DFT results

Q: What does ωB97M-V/SMD//B3LYP-D4 give for the OH⁻-mediated scission of the Ge-O bond in Ge(OH)₃-OH, in water (3 added explicit waters, c(etchant) = 1 mol/L, along the associative path) (remark: this method missed its lab check)?
A: The ΔG(separated reactants → reactant complex) at 25 °C is -5.3 kJ/mol, the Gibbs free energy of the first transition state (Ge-O bond formation and H transfer) relative to the separated reactants at 25 °C is 25.4 kJ/mol, the Gibbs free energy change for forming the intermediate adduct from the separated reactants at 25 °C is -15.8 kJ/mol, the free energy of the second transition state (Ge–O bond breaking and 2 hydrogen transfers) with respect to the isolated reactants at 25 °C is 27.6 kJ/mol and the free energy of the product complex with respect to the isolated reactants at 25 °C is -4.6 kJ/mol.

Q: What does spin-polarized r2SCAN+rVV10 on geometries relaxed without spin give for the Pd(001)/w-Al₀.₆₇Sc₀.₃₃N(0001)/Pd(001) capacitor in short circuit (single-domain film of 8 cation layers, minority cations ordered in zigzag chains, sharp interfaces, fcc Pd electrodes strained to the film lattice) (remark: the same calculation in HSE06 missed its lab check; the electrode is strained by up to 6.7%; an electrode reconstructed)?
A: The electron Schottky barrier height with polarization pointing away from the interface is 2.03 eV, the electron barrier height for polarization directed toward the interface is 1.47 eV, the Schottky barrier for holes ΦBp (P away from the contact) is 1.10 eV and the hole barrier Φh at the interface with positive bound polarization charge is 1.67 eV.

Task: estimate the r2SCAN+rVV10 result for the ligand transfer F* + AlCl(CH3)2 → CH3* + AlFCl(CH3), which hands CH3 to the added Al atom (originally bonded to 5 F; already with 1 CH3 in place of as many F) on α-AlF₃(011̄2) plus one AlF₃ unit (1.92 nm² slab cell) (remark: the saddle covers only part of the step).
Answer: zero-point correction to the activation barrier from the adsorbed state -0.02 eV and ZPE correction to the transition-state energy (vs. separated reactants) 0.02 eV

Task: estimate the ωB97M-V//ωB97X-D3(BJ) result for gaseous Ru(OH)2F3.
Answer: ground-state spin degeneracy 2S+1 2

Q: What does PBEsol give for a rutile (TiO₂)_8 cell with Zn occupying 1 of the Ti sites and 1 of the interstitial sites (stress-free P1 cell, most stable atomic arrangement found, axes from the ideal rutile unit cell (a ≤ b)) (remark: the same calculation in PBEsol on the r2SCAN+rVV10 structure missed its lab check; functionals give different forms of the rutile cell)?
A: The electronic dielectric constant along a is 5.41, the relative permittivity at optical frequencies for E ∥ b is 5.76 and the ε∞ along c is 6.61.

Task: estimate the harmonic transition-state theory on rev-vdW-DF2 result for the reaction (CH3)2NNH2* → N(CH3)2* + NH2* on Mo(110) precovered with 3.6 PF3 per nm² (1.12 nm² cell) (remark: this method missed its lab check on clean surfaces' barriers; may be too fast, as any rise to the separated fragments isn't counted).
Answer: 200 °C forward rate constant, log10(k/s⁻¹) 9.5, 300 °C forward rate constant, log10(k/s⁻¹) 10.2 and 400 °C forward rate constant, log10(k/s⁻¹) 10.7

Q: What does LAK on r2SCAN geometries give for the metal with the most spin at an O vacancy holding one H (charge 0; with one electron trapped on metals) in a-Ga₂O₃ (remark: not checked against measurements; a learned potential made the glass; the isotropic part lacks core polarization; such forms are almost never the stable ones; some sites may ionize in a larger cell)?
A: The ⟨A_iso(⁶⁹Ga)⟩ over 33 sites where that is Ga is 3026 MHz, the min. A_iso(⁶⁹Ga) of 33 sites where that is Ga is 1002 MHz, the maximum ⁶⁹Ga A_iso over 33 sites where that is Ga is 5198 MHz, the A_iso of ⁶⁹Ga, 1σ scatter over 33 sites where that is Ga is 1223 MHz and the isotropic ⁶⁹Ga hyperfine coupling (mean over the 18 sites where it's bonded to 3 O) is 3160 MHz.

Task: estimate the PBEsol result for an isolated Al adatom at the A-type step (square microfacet) of Zr(0001) (remark: the same calculation in r2SCAN+rVV10 missed its lab check on barriers).
Answer: energy barrier for adatom hops across the upper terrace 0.070 eV, step-edge diffusion barrier (hopping along the step's foot) 0.431 eV, step-edge crossing barrier for a downward hop, referenced to the adatom at the upper edge 1.158 eV, Ehrlich-Schwoebel (ES) barrier, hopping mechanism, as descent saddle minus terrace saddle 1.042 eV, exchange barrier for interlayer transport down the step, measured from the upper-edge site 0.106 eV and Ehrlich-Schwoebel (ES) barrier, exchange mechanism, as descent saddle minus terrace saddle -0.010 eV